According to LAK with a full core hole on r2SCAN geometries, an O atom (neighbours Ga at 1.81 Å (which has 4 O), Ga at 1.84 Å (4 O), Zn at 1.92 Å (4 O)) in amorphous InGaZnO4 (cooled at 3 K/ps) (defect-free, quenched sample 4, 1 eV broadening, energy scale calibrated to ZnO's measured peak) (remark: not checked against measurements; a learned potential made the glass) has a σ_peak (O K-edge absorption, 1st of 3 peaks) of 1.11 Mb, an oxygen K-edge photoabsorption cross section at peak 2 of 3 of 0.79 Mb and an oxygen K-edge X-ray absorption cross section at peak 3 of 3 of 0.42 Mb.
At the r2SCAN with a full core hole level, an O atom (of a hydroxyl; neighbours In at 2.20 Å (which has 6 O), Zn at 2.23 Å (4 O), In at 2.33 Å (6 O); H at 0.974 Å; 0.97 Å from the defect) at interstitial H (charge +1; as a hydroxyl; nearest metals In at 2.6 Å, Zn at 2.6 Å, In at 2.7 Å, In at 2.8 Å and Ga at 3.2 Å) in amorphous In-Ga-Zn-O (In:Ga:Zn = 4:1:1) (smeared by 1 eV, energy axis anchored to the peak position measured for ZnO) (remark: not checked against measurements; a learned potential made the glass) shows a σ_peak (O K-edge absorption, 1st of 3 peaks) of 1.56 Mb, an oxygen K-edge photoabsorption cross section at peak 2 of 3 of 0.74 Mb and an oxygen K-edge X-ray absorption cross section at peak 3 of 3 of 0.42 Mb.
At the r2SCAN with half a core hole level, an O atom (neighbours Ga at 1.83 Å (which has 4 O), Ga at 1.97 Å (5 O), In at 2.15 Å (6 O)) in amorphous In-Ga-Zn oxide (In:Ga:Zn = 4:2:3) (defect-free, quenched sample 1, 1 eV broadening, energy scale calibrated to ZnO's measured peak) (remark: not checked against measurements; a learned potential made the glass) shows a σ_peak (O K-edge absorption, 1st of 2 peaks) of 0.92 Mb and an oxygen K-edge photoabsorption cross section at peak 2 of 2 of 1.00 Mb.
According to r2SCAN with a full core hole, an O atom (neighbours Zn at 2.01 Å (which has 4 O), Zn at 2.05 Å (4 O), In at 2.18 Å (6 O), In at 2.19 Å (6 O)) in amorphous In-Zn-O with In:Zn = 1:1 (defect-free, melt-quenched sample 1, broadened by 1 eV, energy scale aligned to the experimental peak of ZnO) (remark: not checked against measurements; a learned potential made the glass) has a σ_peak (O K-edge absorption, 1st of 2 peaks) of 0.94 Mb and an oxygen K-edge photoabsorption cross section at peak 2 of 2 of 1.03 Mb.